First-principles data

## MnNi2 (space group I41/amd, #141)
r²SCAN results
remark: doubtful: it includes the strain energy of another functional's geometry
ΔE_f: -0.2 eV/atom

## Cu4Si2SeS5 (space group Cm)
r²SCAN results
ΔE_f: -0.5 eV/atom

## InAl2As3 (space group Cmc21, #36)
SevenNet-0 (machine-learned potential) results
ΔE_f: -0.4 eV/atom

## ordered PtS1.5Se0.5 (space group Cm, #8)
rVV10 results
ΔE_f: -0.4 eV/atom

## NbMoS4 (space group Cm, #8)
rev-vdW-DF2 results
ΔE_f: -1.1 eV/atom

## CaSeO4 (space group Cmce)
SevenNet-0 (machine-learned potential) results
ΔE_f: -1.7 eV/atom
experiment: CaSeO4 (phase not stated): formation enthalpy = -1112.1 kJ/mol (powder, 298 K, solution calorimetry)

## CaBi2S4 (space group R-3m)
rVV10 results
ΔE_f: -1.0 eV/atom

## TiGa2 (space group I41/amd, #141)
r²SCAN results
ΔE_f: -0.5 eV/atom